Crystal  Space group  Case  Functional  Remark  Result
NiSi  Pnma  dissolved Cu, rich limits set by the pure elements or spontaneous vacancies, ignoring other compounds  optB86b-vdW on r2SCAN geometries  not checked against measurements  equilibrium activation energy for diffusion by the interstitial mechanism, relative to its most stable site (Ni-rich limit) 3.18 eV; equilibrium activation energy for diffusion by the interstitial mechanism, relative to its most stable site (Si-rich limit) 2.83 eV
tungsten disilicide (WSi2)  #139  Cu in solid solution, chemical-potential range limited by precipitation of the pure elements or by vacancies forming spontaneously, without other compounds as competing phases  r²SCAN  not checked against measurements; may not be converged with the cell's size; this route is in doubt  equilibrium activation energy for diffusion by the interstitial mechanism, relative to its most stable site (W-rich limit) 5.99 eV; equilibrium activation energy for diffusion by the interstitial mechanism, relative to its most stable site (Si-rich limit) 5.52 eV
titanium carbide (TiC)  #225  Cu in solid solution, chemical-potential range limited by precipitation of the pure elements or by vacancies forming spontaneously, without other compounds as competing phases  RPBE on r2SCAN geometries  not checked against measurements  equilibrium activation energy for diffusion by the interstitial mechanism, relative to its most stable site (Ti-rich limit) 4.71 eV; equilibrium activation energy for diffusion by the interstitial mechanism, relative to its most stable site (C-rich limit) 4.21 eV
tantalum carbide (TaC)  #225  Mo in solid solution, chemical-potential range limited by precipitation of the pure elements or by vacancies forming spontaneously, without other compounds as competing phases  RPBE on r2SCAN geometries  not checked against measurements  equilibrium activation energy for diffusion by the interstitial mechanism, relative to its most stable site (Ta-rich limit) 10.30 eV; equilibrium activation energy for diffusion by the interstitial mechanism, relative to its most stable site (C-rich limit) 10.72 eV
molybdenum disilicide (MoSi2)  #139  W in solid solution, chemical-potential range limited by precipitation of the pure elements or by vacancies forming spontaneously, without other compounds as competing phases  optB86b-vdW on r2SCAN geometries  not checked against measurements; may not be converged with the cell's size; this route is in doubt  equilibrium activation energy for diffusion by the interstitial mechanism, relative to its most stable site (Mo-rich limit) 8.42 eV; equilibrium activation energy for diffusion by the interstitial mechanism, relative to its most stable site (Si-rich limit) 9.80 eV
dimolybdenum carbide (Mo2C)  #60  Al in solid solution, chemical-potential range limited by precipitation of the pure elements or by vacancies forming spontaneously, without other compounds as competing phases  optB86b-vdW on r2SCAN geometries  not checked against measurements  equilibrium activation energy for diffusion by the interstitial mechanism, relative to its most stable site (Mo-rich limit) 4.88 eV; equilibrium activation energy for diffusion by the interstitial mechanism, relative to its most stable site (C-rich limit) 5.16 eV
cobalt disilicide (CoSi2)  #225  Al in solid solution, chemical-potential range limited by precipitation of the pure elements or by vacancies forming spontaneously, without other compounds as competing phases  optB86b-vdW on r2SCAN geometries  not checked against measurements  equilibrium activation energy for diffusion by the interstitial mechanism, relative to its most stable site (Co-rich limit) 4.40 eV; equilibrium activation energy for diffusion by the interstitial mechanism, relative to its most stable site (Si-rich limit) 3.73 eV